Calculations on N on Se's site in AgIn3P2Se2 (space group P-4m2) (in the growth that favours it most) with r2SCAN+rVV10 with HSE06 band edges yield a formation energy (E_F = E_g/2) of 3.08 eV.
With DFT (r2SCAN), we obtain for a random alloy of CaGe0.233Sn0.767 (space group Cmcm) an E_mix of 14.5 meV atom⁻¹, an alloy interaction parameter of 0.162 eV per shared site, a mass density of 4.24 g/cm3 and a V/V_Vegard − 1 of 0.3 %.
With DFT (r2SCAN), we obtain for a dilute Ag dopant in Zr3CuO (space group #63) (remark: it replaces Cu; with a chemical potential of -0.34 eV for the replaced atom) a solution energy E_sol (elemental solute reference) of 0.24 eV.
Calculations on NaAg2RuBr8 (space group #10) with r2SCAN+rVV10 yield a computed electronic band gap of 0.00 eV.
Calculations on Tm substituting for Ca in Ca3SbBO3 (space group #194) (crystallographic site 2b, atomic coordinates (0, 0, 0.25)) with r2SCAN with HSE06 band edges (remark: further charges may be stable) yield a non-4f unpaired-electron count for net charge +1 of 0.00 and a non-4f unpaired-electron count for net charge 0 of 1.
With DD-RSH-CAM, we obtain for interstitial H in InSbS3 (space group Pnma) a (1-/1+) charge transition level above the VBM of 2.00 eV and a (1-/1+) charge transition level below the CBM of 0.24 eV.
With r2SCAN with HSE06 band edges, we obtain for ZrSiO4 (space group #141) (remark: only lower bounds) a p-type limit of E_F − E_V of 0.93 eV and an n-type pinning energy below the conduction band minimum of 0.28 eV.
With DFT (r2SCAN), we obtain for the (01-12) Sr3Fe2RuO9 surface (space group #164) (top layer half a layer of O, then SrRu0.5O (out of SrRuO), half a layer of O and SrFeO and, on the other side, top layer half a layer of O, then 0.5 Ru (out of SrRuO), half a layer of O and SrFeO) a mean surface excess energy per unit area of 1.16 J m⁻² and a mean direction-averaged surface stress (tensile positive) of 1.0 N/m.
With DFT (r2SCAN), we obtain for a random solid solution of Co0.254Rh0.746 (space group #225) an E_mix of 41.1 meV atom⁻¹, an alloy interaction parameter of 0.217 eV per shared site, a net spin magnetization of 0.81 μB/atom, a mass density of 11.54 g/cm3 and a V/V_Vegard − 1 of 2.0 %.
With DFT (r2SCAN), we obtain for the (010) ScFe4Si2 surface (space group #58) (top layer half a layer of Sc, then Fe) a local moment on the iron atoms nearest the surface of 2.82 Bohr magnetons.
Calculations on the Ag–vacancy complex (Ag_Cd–V_Cd) in cubic CdTe with hybrid DFT (HSE06) (remark: Ag_Cd–v_Cd(-3) is lower with its parts further apart; Ag_Cd–v_Cd can rearrange into a lower defect) yield a (3-/2-) charge transition level above the VBM of 1.05 eV and a (3-/2-) charge transition level below the CBM of 0.47 eV.
Calculations on a (010)-oriented surface of BiMnO(PO4) (space group #14) (top layer O, then O, from the bulk band edges) with r2SCAN+U yield an E_vac − E_VBM of 6.70 eV.
Calculations on a vacancy on the Zr sublattice in ZrS3 (space group #11) with hybrid DFT (HSE06) (remark: further charges may be stable) yield a (0/1+) charge transition level above the VBM of 0.22 eV, a (0/1+) charge transition level below the CBM of 1.76 eV, a (1-/0) charge transition level above the VBM of 1.15 eV and a (1-/0) charge transition level below the CBM of 0.83 eV.
Calculations on a (201)-oriented surface of mawbyite (PbFe2(AsO4)2(OH)2) (top layer O, then 2 O) with r2SCAN+U yield a specific surface energy of 0.49 J m⁻².
Calculations on Ta substituting for Al in wurtzite AlN with hybrid DFT (HSE06) yield a zero-phonon line (ZPL) for hole capture at q = +1 of 3.31 eV, a lattice relaxation energy for hole capture by the +1 charge state of 0.80 eV, an average phonon energy for hole capture in charge state +1 of 86 meV, a S (Huang–Rhys, lower bound) for h⁺ capture at q = +1 of 9.3, a classical barrier for nonradiative hole capture in charge state +1 of 1.95 eV and an emission peak energy for radiative hole capture in charge state +1 of 2.50 eV.
With DFT (r2SCAN), we obtain for the (100) LiSCN surface (space group #62) (top layer S, then C) a computed electronic band gap of the surface of 3.95 eV.
With DFT (r2SCAN), we obtain for a neutral vacancy on the Ti sublattice in Ti2Sn3 (space group #64) (8f position, fractional coordinates 0, 0.08, 0.55, titanium-rich environment) an energy of formation of 1.96 eV.
Calculations on the (100) IrSbS surface (space group #29) (top layer SbS, then Ir, from the bulk band edges) with hybrid DFT (HSE06) yield an E_vac − E_VBM of 5.86 eV.
With RPA+ on HSE06's orbitals, we obtain for Mg migration by the interstitial mechanism in Si3N4 (β-phase, charge +2) (remark: this method missed its lab check) a migration energy barrier in the [0 0 1] direction of 0.10 eV.
With DFT (r2SCAN), we obtain for the (312) Ba4SrF10 surface (space group #87) (top layer Ba4SrF10, then Ba4SrF10) a specific surface energy of 0.52 J m⁻².
With DFT (r2SCAN), we obtain for the (110) TbOsGa3 surface (space group #221) (top layer TbOsGa5, then 2 Ga) a workfunction of 4.58 eV.
Calculations on P on Si's site next to a vacancy of Hf in HfSiO4 (space group I41/amd) with hybrid DFT (HSE06) (remark: P_Si–v_Hf(-5) may not be converged; P_Si–v_Hf can rearrange into a lower defect) yield a metastable (5-/4-) charge transition level above the VBM of 5.32 eV and a metastable (5-/4-) charge transition level below the CBM of 1.92 eV.
Calculations on a S antisite on the Zn site in Zn2OS (space group #122) with hybrid DFT (HSE06) (remark: further charges may be stable) yield a (0/2+) charge transition level above the VBM of 1.10 eV and a (0/2+) charge transition level below the CBM of 1.46 eV.
Calculations on the (100) Co4Al3Si surface (space group #123) (top layer half a layer of Co, then Al3Si) with DFT (r2SCAN) yield a scalar surface stress ½ Tr f (positive if tensile) of 3.5 N/m.